Ba2NCl [R-3m, no. 166]
functional: DD-RSH-CAM with spin-orbit coupling
calculated minimum direct energy gap less the fundamental gap with the dielectric-dependent range-separated hybrid DD-RSH-CAM: 0.00 eV

cristobalite-type BPO4
functional: DD-RSH-CAM
calculated minimum direct energy gap less the fundamental gap with the dielectric-dependent range-separated hybrid DD-RSH-CAM: 0.16 eV

CuI [P-3m1, no. 164]
functional: DD-RSH-CAM with spin-orbit coupling
calculated minimum direct energy gap less the fundamental gap with the dielectric-dependent range-separated hybrid DD-RSH-CAM: 0.00 eV

K3BiBr6 [R3, no. 146]
functional: DD-RSH-CAM with spin-orbit coupling
calculated minimum direct energy gap less the fundamental gap with the dielectric-dependent range-separated hybrid DD-RSH-CAM: 0.07 eV

Ba2MgPoO6 [Fm-3m, no. 225]
functional: DD-RSH-CAM with spin-orbit coupling
calculated minimum direct energy gap less the fundamental gap with the dielectric-dependent range-separated hybrid DD-RSH-CAM: 0.00 eV

K2BaSrAs2 [P-6m2, no. 187]
functional: DD-RSH-CAM with spin-orbit coupling
calculated minimum direct energy gap less the fundamental gap with the dielectric-dependent range-separated hybrid DD-RSH-CAM: 0.00 eV

K4H3(BH4) [R3m, no. 160]
functional: DD-RSH-CAM
calculated minimum direct energy gap less the fundamental gap with the dielectric-dependent range-separated hybrid DD-RSH-CAM: 0.09 eV

NaAlTe2 [I-42d, no. 122]
functional: DD-RSH-CAM with spin-orbit coupling
calculated minimum direct energy gap less the fundamental gap with the dielectric-dependent range-separated hybrid DD-RSH-CAM: 0.00 eV

NaBiHf2O6 [Pmc21, no. 26]
functional: DD-RSH-CAM with spin-orbit coupling
calculated minimum direct energy gap less the fundamental gap with the dielectric-dependent range-separated hybrid DD-RSH-CAM: 0.07 eV

Zn2TeS [Pmc21, no. 26]
functional: DD-RSH-CAM with spin-orbit coupling
calculated minimum direct energy gap less the fundamental gap with the dielectric-dependent range-separated hybrid DD-RSH-CAM: 0.00 eV

K2PtH4 [I4/mmm]
functional: DD-RSH-CAM with spin-orbit coupling
calculated minimum direct energy gap less the fundamental gap with the dielectric-dependent range-separated hybrid DD-RSH-CAM: 0.00 eV

Mg3SbBr3 [Pm-3m, no. 221]
functional: DD-RSH-CAM with spin-orbit coupling
calculated minimum direct energy gap less the fundamental gap with the dielectric-dependent range-separated hybrid DD-RSH-CAM: 0.06 eV